First-principles data

BEEF-vdW predicts that the (110) surface of Sc3Ir2Cu [P4/mmm] (6.7 Å film) has a near-Fermi-level density of states (DOS, window half-width ≈ 0.2 eV) of 0.648 states/eV per atom.
DFT-HSE06 gives Si substituting for Sb in InSb [P3m1] (1 in 18) a calculated maximum gap around the Fermi energy of 0.345 eV and a calculated E_LUMO − E_HOMO of 0.000 eV. As measured, undoped InSb (zincblende, F-43m) has a band gap of 0.18 eV (298 K).